Computed values

r²SCAN-D4//rev-vdW-DF2 predicts that solid Zn4(C4H10NO)3(OMe)(Me)4 (C4H10NO has SMILES CCN([O-])CC) (molecular crystal, space group R3, 1 formula unit per primitive cell) (remark: the same calculation in rev-vdW-DF2 missed its lab check on differences between like compounds) has a static energy of sublimation ΔE_sub, phonons and molecular vibrations excluded of 128.3 kJ mol⁻¹, a subl. enthalpy (298 K) of 125.0 kJ mol⁻¹ and a D4 vdW part of the vibrationless sublimation energy of 90.0 kJ mol⁻¹.
r²SCAN+rVV10//rev-vdW-DF2 predicts that the sublimation 2 MoOF4(s) → Mo2F8O2(g) (chain structure, space group P21/c, 8 formula units per primitive cell) (remark: the same calculation in rev-vdW-DF2 missed its lab check on differences between like compounds) has a static energy of sublimation ΔE_sub, phonons and molecular vibrations excluded of 98.2 kJ mol⁻¹ and a subl. enthalpy (298 K) of 93.3 kJ mol⁻¹.
r²SCAN-D4//rev-vdW-DF2 gives the sublimation Zn2(C6H19N4Si)2(Et)2(s) → Zn2(C6H19N4Si)2(Et)2(g) (C6H19N4Si has SMILES CN(C)[Si]([NH-])(N(C)C)N(C)C) (molecular crystal, space group P21/c, Z = 2 in the primitive cell) (remark: the same calculation in rev-vdW-DF2 missed its lab check on differences between like compounds) a static energy of sublimation ΔE_sub, phonons and molecular vibrations excluded of 148.5 kJ mol⁻¹, an approximate solid-to-gas enthalpy change at 298 K (static energy change − 2RT) of 143.6 kJ mol⁻¹ and a D4 vdW part of the vibrationless sublimation energy of 98.7 kJ mol⁻¹.
rev-vdW-DF2 predicts that solid Ga(C5H7O3)3 (C5H7O3 has SMILES COC(=O)C=C(C)[O-]) (hypothetical molecular crystal built by substitution into the Al analogue's structure, P-1, 2 f.u. per primitive cell) (remark: this method missed its lab check on differences between like compounds; this functional's sublimation energies depend on the pseudopotentials) has a static energy of sublimation ΔE_sub, phonons and molecular vibrations excluded of 144.3 kJ mol⁻¹, an approximate solid-to-gas enthalpy change at 298 K (static energy change − 2RT) of 139.4 kJ mol⁻¹, an energy required to separate the crystal into isolated molecules frozen at their crystal geometry of 151.0 kJ mol⁻¹ and an energy change on relaxing an isolated molecule from its crystal geometry of -6.7 kJ mol⁻¹.
rev-vdW-DF2 predicts that the sublimation Rh2(C8H10F3N2)4(s) → Rh2(C8H10F3N2)4(g) (C8H10F3N2 has SMILES CC(C)(C)c1cc(C(F)(F)F)[n-]n1) (type: molecular crystal, space group: I41/a, Z (primitive): 2, model: ordered (actual crystal disordered)) (remark: this method missed its lab check on differences between like compounds; this functional's sublimation energies depend on the pseudopotentials) has a static energy of sublimation ΔE_sub, phonons and molecular vibrations excluded of 185.2 kJ mol⁻¹, an approximate solid-to-gas enthalpy change at 298 K (static energy change − 2RT) of 180.2 kJ mol⁻¹, an energy required to separate the crystal into isolated molecules frozen at their crystal geometry of 190.2 kJ mol⁻¹ and an energy change on relaxing an isolated molecule from its crystal geometry of -5.1 kJ mol⁻¹.
rev-vdW-DF2 predicts that the sublimation Sn2(OiPr)2Cl2(s) → Sn2(OiPr)2Cl2(g) (molecular crystal, space group P21/c, 2 formula units per primitive cell) (remark: this method missed its lab check on differences between like compounds; the molecule's bonding changes as it leaves the crystal; this functional's sublimation energies depend on the pseudopotentials) has a static energy of sublimation ΔE_sub, phonons and molecular vibrations excluded of 140.5 kJ mol⁻¹, a subl. enthalpy (298 K) of 135.9 kJ mol⁻¹, an energy required to separate the crystal into isolated molecules frozen at their crystal geometry of 167.7 kJ mol⁻¹ and an energy change on relaxing an isolated molecule from its crystal geometry of -27.2 kJ mol⁻¹.
r²SCAN+rVV10//rev-vdW-DF2 predicts that solid Rh(C5H7O3)3 (C5H7O3 has SMILES COC(=O)C=C(C)[O-]) (hypothetical molecular crystal built by substitution into the Al analogue's structure, P-1, 2 f.u. per primitive cell) (remark: the same calculation in rev-vdW-DF2 missed its lab check on differences between like compounds) has a static energy of sublimation ΔE_sub, phonons and molecular vibrations excluded of 148.4 kJ mol⁻¹ and an approximate solid-to-gas enthalpy change at 298 K (static energy change − 2RT) of 143.4 kJ mol⁻¹.
r²SCAN-D4//rev-vdW-DF2 predicts that solid In(C5H6ClO2)3 (C5H6ClO2 has SMILES CC(=O)C(Cl)=C(C)[O-]) (hypothetical molecular crystal built by substitution into the Fe analogue's structure, C2/c, 2 f.u. per primitive cell) (remark: the same calculation in rev-vdW-DF2 missed its lab check on differences between like compounds) has a static energy of sublimation ΔE_sub, phonons and molecular vibrations excluded of 142.8 kJ mol⁻¹, an approximate solid-to-gas enthalpy change at 298 K (static energy change − 2RT) of 137.9 kJ mol⁻¹ and a D4 vdW part of the vibrationless sublimation energy of 92.3 kJ mol⁻¹.
PBE0-D4//rev-vdW-DF2 predicts that solid Nb(C5Me5)(C7H7) (C7H7 has SMILES C1=CC=C[CH-]C=C1) (molecular crystal, space group Pnma, 4 formula units per primitive cell, hypothetical packing copied from the Ta analogue, an ordered model of a disordered crystal) (remark: the same calculation in rev-vdW-DF2 missed its lab check on differences between like compounds) has a static energy of sublimation ΔE_sub, phonons and molecular vibrations excluded of 94.0 kJ mol⁻¹, an approximate solid-to-gas enthalpy change at 298 K (static energy change − 2RT) of 89.1 kJ mol⁻¹ and a D4 vdW part of the vibrationless sublimation energy of 104.3 kJ mol⁻¹.
r²SCAN-D4//rev-vdW-DF2 predicts that solid Zn(C4H11NO)(acac)2 (C4H11NO has SMILES CN(C)CCO) (molecular crystal, space group P-1, Z = 2 in the primitive cell) (remark: the same calculation in rev-vdW-DF2 missed its lab check on differences between like compounds) has a static energy of sublimation ΔE_sub, phonons and molecular vibrations excluded of 141.4 kJ mol⁻¹, an approximate solid-to-gas enthalpy change at 298 K (static energy change − 2RT) of 136.4 kJ mol⁻¹ and a D4 vdW part of the vibrationless sublimation energy of 72.1 kJ mol⁻¹.
PBE0-D4//rev-vdW-DF2 gives BiCl3 as a crystalline solid (molecular crystal, space group Pnma) (remark: the same calculation in rev-vdW-DF2 missed its lab check on differences between like compounds; the crystal's bond lengths may be wrong, to judge by measurements; the molecule's bonding changes as it leaves the crystal) a static energy of sublimation ΔE_sub, phonons and molecular vibrations excluded of 128.8 kJ mol⁻¹, a subl. enthalpy (298 K) of 124.0 kJ mol⁻¹ and a D4 vdW part of the vibrationless sublimation energy of 87.2 kJ mol⁻¹.
rev-vdW-DF2 predicts that solid W(C20H30Si)H2 (C20H30Si has SMILES Cc1c(C)c(C)[c-]([Si](C)(C)[c-]2c(C)c(C)c(C)c2C)c1C) (molecular crystal, space group P-1, 4 formula units per primitive cell) (remark: this method missed its lab check on differences between like compounds; this functional's sublimation energies depend on the pseudopotentials) has a static energy of sublimation ΔE_sub, phonons and molecular vibrations excluded of 134.0 kJ mol⁻¹, an approximate solid-to-gas enthalpy change at 298 K (static energy change − 2RT) of 129.1 kJ mol⁻¹, an energy required to separate the crystal into isolated molecules frozen at their crystal geometry of 137.0 kJ mol⁻¹ and an energy change on relaxing an isolated molecule from its crystal geometry of -3.0 kJ mol⁻¹.
rev-vdW-DF2 gives solid Al(CH2SiMe3)3 (CH2SiMe3 has SMILES C[Si](C)(C)[CH2-]) (molecular crystal, space group P-1, 2 formula units per primitive cell, hypothetical packing copied from the In analogue) (remark: this method missed its lab check on differences between like compounds; this functional's sublimation energies depend on the pseudopotentials) a static energy of sublimation ΔE_sub, phonons and molecular vibrations excluded of 127.1 kJ mol⁻¹, an approximate solid-to-gas enthalpy change at 298 K (static energy change − 2RT) of 122.1 kJ mol⁻¹, an energy required to separate the crystal into isolated molecules frozen at their crystal geometry of 194.7 kJ mol⁻¹ and an energy change on relaxing an isolated molecule from its crystal geometry of -67.6 kJ mol⁻¹.
rev-vdW-DF2 predicts that solid Co(C14H20Si2) (C14H20Si2 has SMILES C[Si](C)(c1ccc[cH-]1)[Si](C)(C)[c-]1cccc1) (molecular crystal, space group P21, 2 formula units per primitive cell) (remark: this method missed its lab check on differences between like compounds; this functional's sublimation energies depend on the pseudopotentials) has a static energy of sublimation ΔE_sub, phonons and molecular vibrations excluded of 113.2 kJ mol⁻¹, an approximate solid-to-gas enthalpy change at 298 K (static energy change − 2RT) of 108.3 kJ mol⁻¹, an energy required to separate the crystal into isolated molecules frozen at their crystal geometry of 114.8 kJ mol⁻¹ and an energy change on relaxing an isolated molecule from its crystal geometry of -1.5 kJ mol⁻¹.
PBE0-D4//rev-vdW-DF2 gives solid Cu(C7H11N2)(C6H12) (C7H11N2 has SMILES CC([NH-])=CC1=NCCC1, C6H12 has SMILES C=CC(C)(C)C) (P212121 molecular crystal, primitive cell of 4 formula units) (remark: the same calculation in rev-vdW-DF2 missed its lab check on differences between like compounds) a static energy of sublimation ΔE_sub, phonons and molecular vibrations excluded of 101.8 kJ mol⁻¹, an approximate solid-to-gas enthalpy change at 298 K (static energy change − 2RT) of 96.8 kJ mol⁻¹ and a D4 vdW part of the vibrationless sublimation energy of 112.2 kJ mol⁻¹.
r²SCAN+rVV10//rev-vdW-DF2 predicts that solid Ti(C5H5)(NMe2)2Cl (molecular crystal, space group P21/c, Z = 4 in the primitive cell) (remark: the same calculation in rev-vdW-DF2 missed its lab check on differences between like compounds) has a static energy of sublimation ΔE_sub, phonons and molecular vibrations excluded of 101.9 kJ mol⁻¹ and a subl. enthalpy (298 K) of 97.0 kJ mol⁻¹.